Simulation summary

Within r2SCAN+rVV10, a Cl atom (bonded to 2 Hf of the surface) of reacted SiMeCl3 (split into CH3Cl2Si (on Hf and O) and Cl (on Hf)) on clean (-111)-oriented monoclinic HfO2 surface (coverage 0.76 per nm²) (remark: other products may be lower) is found to have a shortest bond length Cl-Hf (to the surface) of 2.61 Å, a longest bond length Cl-Hf (to the surface) of 2.92 Å and a height above the adsorbate-free surface's top heavy atom of 0.9 Å.